DFT results

Calculations on Cl GB diffusion, Σ5 (001) twist boundary in fcc Rh with r²SCAN (remark: this method missed its lab check; may depend on the cell's width) yield a Cl interstitial(cy) energy relative to the Cl ground-state configuration there of 1.08 eV.